Calculated properties

compound	space group	functional	result
RbBiS2	R-3m	r²SCAN+rVV10	rms displacement along one axis at 298 K (Rb) 0.131 Å; rms displacement along one axis at 298 K (Bi) 0.113 Å; rms displacement along one axis at 298 K (S) 0.111 Å
Ca5Al6O14	Cmc21	r2SCAN	rms displacement along one axis at 298 K (Ca) 0.090 Å; rms displacement along one axis at 298 K (Al) 0.069 Å; rms displacement along one axis at 298 K (O) 0.088 Å
lithium hexafluoromanganate(IV)	#164	r²SCAN+U	rms displacement along one axis at 298 K (Li) 0.137 Å; rms displacement along one axis at 298 K (Mn) 0.077 Å; rms displacement along one axis at 298 K (F) 0.101 Å
Dy₃GaS₆	#36	r2SCAN	rms displacement along one axis at 298 K (Dy) 0.086 Å; rms displacement along one axis at 298 K (Ga) 0.090 Å; rms displacement along one axis at 298 K (S) 0.090 Å